Calculated properties

compound; symmetry; system; functional; result
InGa2Sb3; I-4m2; -1.2% biaxial strain in the (100) plane; r²SCAN; "unit cell dimension c 18.57 Å; density 5.639 g/cm³; average nearest-neighbor distance ⟨dNN⟩ 2.678 Å; shortest Ga–neighbor distance in the first coordination shell 2.652 Å; largest Ga–ligand distance in the first coordination shell 2.673 Å; out-of-plane strain ε⊥ for the (100) orientation 0.766 %"
LuYAl2O6; R32; -; PBE; E_f -3.27 eV/atom
GeSi7; Pmm2; at 4 GPa; GFN1-xTB (tight binding); atomic volume 21.4 Å3/atom
PdPtP; P-62m; -; TPSS; atomic volume 14.7 Å3/atom
CuRu; C2/m; on the lattice of NiCu; PBEsol; "density of states within about 0.2 eV of the Fermi energy 0.688 states/eV per atom; average band velocity magnitude at EF 3.756 10⁵ m/s"
germanium monophosphide; -; 2D form; GLLB-SC; mh* (harmonic average over directions) 0.558 m_e
AuMgPbY; F-43m; +2% biaxial strain in the (001) plane, other dimensions held; PBE; "ΔE vs. the undeformed cell 5.744 meV per atom; half-trace of the in-plane stress tensor (compression negative) 2.267 GPa"
In2MoO6; P4_2/mnm; -; PBE; frequency of the lowest Γ-point optical mode (negative values denote imaginary frequencies) 53.40 cm^-1